First-principles data

Calculations on pyrite-type SiN2 with DFT-HSE06 yield a calculated largest Eg near the Fermi energy of 6.889 eV and a calculated energy separation between the highest filled and lowest empty states of 6.889 eV.